DFT results

NiRhSi4 (space group R-3m, No. 166) | PET-OMat-S (machine-learned potential) | atomic volume 14 Å³ per atom
Mn2CoO6 (space group P-31m) | rVV10 (remark: doubtful) | atomic volume 10 Å³ per atom
ordered Hf0.25Ti0.25Zr1.5Pd (space group I4mm, No. 107) | PET-OMAD-S (machine-learned potential) | atomic volume 19 Å³ per atom
Al4CoIrNi2 (space group Pmm2, No. 25) | PBEsol | atomic volume 12 Å³ per atom
CaCuSn (space group P-62m, No. 189) | r2SCAN | atomic volume 22 Å³ per atom
ordered Hf0.5Ti0.5SiO4 (space group Imm2, No. 44) | r2SCAN | atomic volume 10 Å³ per atom
CN2Na2 (space group C2/m, No. 12) | PBEsol | atomic volume 13 Å³ per atom
CuSTeY (space group P21/c, No. 14) | r2SCAN | atomic volume 22 Å³ per atom
In2SbSe (space group P4/mmm, No. 123) | r2SCAN | atomic volume 26 Å³ per atom
Mg2ZnBN3 (space group I4/mmm) | r2SCAN | atomic volume 10 Å³ per atom
Co2Sb3 (space group R-3c) | r2SCAN | atomic volume 19 Å³ per atom
KHfTe2 (space group R3m) | PBEsol | atomic volume 30 Å³ per atom
Al2Ru3TaTi4 (space group P4mm, No. 99) | r2SCAN | atomic volume 15 Å³ per atom
HfMoSn3Se10 (space group Cm) | rVV10 | atomic volume 26 Å³ per atom
B6MgSc2 (space group P6/mmm, No. 191) | TM | atomic volume 10 Å³ per atom
As2Te2S (space group C2/m) | rev-vdW-DF2 | atomic volume 26 Å³ per atom